DFT results

r2SCAN run on CsCl-type LuHg (space group Pm-3m, no. 221) finished: electron-phonon coupling strength = 0.43, percentage of the electron-phonon coupling constant λ from the three lowest branches = 65 %, critical temperature for superconductivity = 0.22 K, T_c (anisotropic) = 0.23 K, McMillan T_c = 0.25 K, Allen-Dynes superconducting critical temperature = 0.25 K
r2SCAN+U run on Ni2InSbO6 (space group R3) finished: root-mean-square displacement of oxygen along the c axis at 298 K = 0.074 Å, r.m.s. amplitude of thermal vibration of O transverse to the c-axis at T = 298 K = 0.069 Å